First-principles data

Compound & Symmetry & Case & Method & Remark & Result \\
\hline
subsurface O interstitial in RuAl(110) (Al/Ru termination) & - & 1.3 oxygen atoms per nm², in the most stable of the sites lying 2.15 to 4.3 Å under the surface & rev-vdW-DF2 & - & vibrational frequency of O in the fixed host (lowest of three modes) 352 cm⁻¹; vibrational frequency of O in the fixed host (middle of three modes) 397 cm⁻¹; vibrational frequency of O in the fixed host (highest of three modes) 622 cm⁻¹ \\
amorphous In-Zn oxide (In:Zn = 1:3) & - & interstitial H (charge +1) & DFT (r2SCAN) & not checked against measurements; a learned potential made the glass; without the cell's charged background, about 0.2 eV higher per unit of positive charge; with the core hole its sign may differ; some sites include a lasting rearrangement of the glass & initial-state O 1s binding-energy shift (averaged over the O other than a hydroxyl's within 4 Å of the defect, relative to the same atoms without it, mean over 31 sites) 0.08 eV; initial-state O 1s binding-energy shift (averaged over the O other than a hydroxyl's within 4 Å of the defect, relative to the same atoms without it, lowest of 31 sites) -0.11 eV; initial-state O 1s binding-energy shift (averaged over the O other than a hydroxyl's within 4 Å of the defect, relative to the same atoms without it, highest of 31 sites) 0.21 eV \\
amorphous In-Ga-O with In:Ga = 1:1 & - & O atom (neighbours Ga at 1.83 Å (which has 4 O), In at 2.08 Å (5 O), In at 2.22 Å (6 O)), pristine, quenched model 5, 1 eV broadening, energies calibrated against the measured ZnO peak & r²SCAN with half a core hole & not checked against measurements; a learned potential made the glass & peak cross-section of the O K-edge absorption (1st of 5 peaks) 0.91 Mb; peak cross-section of the O K-edge absorption (2nd of 5 peaks) 0.84 Mb; peak cross-section of the O K-edge absorption (3rd of 5 peaks) 0.81 Mb; peak cross-section of the O K-edge absorption (4th of 5 peaks) 0.86 Mb; peak cross-section of the O K-edge absorption (5th of 5 peaks) 0.65 Mb \\
Si(100)-(2×1), with one OH and one H on each dimer, and every OH on the same side of the row & - & reaction O-H* + Ta(NMe2)5 → O-Ta(NMe2)4* + HNMe2 (first ligand exchange), 1.18 nm² cell & RPBE//r²SCAN+rVV10 & not checked against measurements & adsorption energy before reaction (negative if bound) 1.36 eV; reaction energy (from the separated reactants to the separated products) -0.25 eV; reaction energy (from the separated reactants to the separated products, at the best site found) -0.51 eV; reaction energy (from the separated reactants to the adsorbed products, before desorption) 0.22 eV; desorption energy of the gaseous product -0.47 eV \\
reaction Al(CH3CH(CH2)CH3)2(acac)* → Al(CH3CH(CH2)CH3)(acac)* + CH3CH(CH2)CH3* on Al/Cu-terminated η2-CuAl(001) (axes b < c < a) & - & acac: acetylacetonate & r²SCAN+rVV10//rev-vdW-DF2 & this method puts whole depositions too far uphill & reaction energy (each species adsorbed separately) -0.63 eV \\
4H-SiC & - & Ga–Be defect pair (Ga$_\text{Si}$–Be$_\text{Si}$), most stable configuration of each charge state & DD-r²SCAN & the spin is unsure; not checked against measurements & lowest principal value of the elastic dipole (positive if it expands the crystal) (charge 0) -5.1 eV; middle principal value of the elastic dipole (positive if it expands the crystal) (charge 0) 8.7 eV; highest principal value of the elastic dipole (positive if it expands the crystal) (charge 0) 12.7 eV \\
Hf & P63/mmc & dissolved Sb & optB86b-vdW on r²SCAN geometries & the same calculation in r2SCAN missed its lab check on differences between solutes & equilibrium activation energy of diffusion by vacancies, from its most stable site 3.00 eV \\
rutile GeO$_2$ & - & substitutional W on the Ge site, N$_{defect}$ = 1e20 cm^-3, charge state +2, free-carrier scattering omitted & r²SCAN + T-matrix and Boltzmann transport & this method missed its lab check on dopants that give free carriers; the defect's scattering is probably a little low & mean phonon-defect scattering rate from the force-constant change alone (1.5 THz) 0.85 ns⁻¹; mean phonon-defect scattering rate from the force-constant change alone (2 THz) 110 ns⁻¹; mean phonon-defect scattering rate from the force-constant change alone (3 THz) 10 ns⁻¹; mean phonon-defect scattering rate from the force-constant change alone (4 THz) 44 ns⁻¹; mean phonon-defect scattering rate from the force-constant change alone (6 THz) 77 ns⁻¹; mean phonon-defect scattering rate from the force-constant change alone (8 THz) 69 ns⁻¹ \\
In_Cd-doped wurtzite CdS (P63mc, 2.78% of Cd sites, 5.5×10²⁰ cm⁻³) & - & neutral dopant repeated periodically, cell clamped at the dopant-free r2SCAN+rVV10 lattice, SO coupling ignored & HSE06 on r²SCAN geometries & not checked against measurements & Fermi level above the conduction band edge (undoped host with as many electrons in rigid bands) 0.954 eV; density of states at the Fermi level (undoped host with as many electrons in rigid bands) 1.2e+21 per eV per cm³ \\
the gas-phase dissociative electron attachment e⁻ + La(NH2)(NMe2)2 → La(NH2)(NMe2)⁻ + NMe2 & - & - & r²SCAN-D4//ωB97X-D3(BJ) & not checked against measurements & thermochemical threshold energy at 0 K 2.77 eV \\
fragmentation of surface-bound Co(CH$_2$CHCH$_2$)(CO)$_3$ into Co(CO)$_3$ and CH$_2$CHCH$_2$ adsorbates on Si-terminated CoSi$_2$(111) after preadsorption of 6.1 × 10¹⁴ Co atoms/cm² & - & in-plane cell area 1.49 nm² & rev-vdW-DF2 & this method missed its lab check on clean surfaces' barriers; a bond is so stretched that an adsorbate may be little more than its pieces; the barrier may be far too high, as the path may not begin at the reactant's lowest pose; a lower path, on which other bonds change too, may exist; only an estimate, as no saddle converged & activation barrier from the adsorbed reactant 1.00 eV \\
Ni & Fm-3m & free-standing 1.4 nm thick (111) film, 7 atomic layers, 300 K, current along [10-1] & RPBE on rescaled PBEsol geometries & not checked against measurements & ballistic conductance per width 28.2 G₀/nm; ballistic conductance per cross-sectional area 1.52 ×10¹⁵ S/m²; ratio to the bulk's ballistic conductance per area 0.872; ratio to the bulk's conductivity (at the same constant relaxation time) 0.862; share of the ballistic conductance in the majority spin channel 33 % \\
amorphous In-Ga-O with In:Ga = 2:1 & - & O atom (bonded to 3 In and 1 Ga at 1.85 to 2.54 Å), defect-free quenched configuration #7 & LAK on r²SCAN geometries & such values missed their lab check; a learned potential made the glass & quadrupole coupling C_Q of ¹⁷O 3.37 MHz \\
bare C54-TiSi2(001) & - & Cl atom (bonded to Ta, and to Ti of the surface; one of 4 alike) of intact adsorbed TaCl5, coverage 0.64 per nm² & RPBE ΔSCF on r²SCAN+rVV10 geometries & not checked against measurements; the thin slab distorts; the surface is metastable, as it has a lower form; at best metastable, as a reacted form is lower & core-level Cl 2p3/2 binding-energy shift (relative to Cl bonded to Ta in gaseous TaCl5, a mean over 5 such atoms, after adding the adsorbate-free surface's work function) -3.56 eV \\
gas-phase dissociative ionization e⁻ + HfCp(OMe) → Hf(OMe)⁺ + Cp + 2 e⁻ & - & - & CCSD(T)//ωB97X-D3(BJ) & not checked against measurements; spin-contaminated & thermochemical threshold energy at 0 K 10.43 eV \\
clean Cu(111) & - & reaction Ti(NMe2)3* → Ti(NMe2)2* + NMe2* (further dissociation; following Ti(NMe2)4 → Ti(NMe2)3* + NMe2*; the grafted Ti is bonded to three Cu of the surface), A = 0.88 nm² per surface cell & rev-vdW-DF2//r²SCAN+rVV10 & not checked against measurements & reaction energy 1.54 eV \\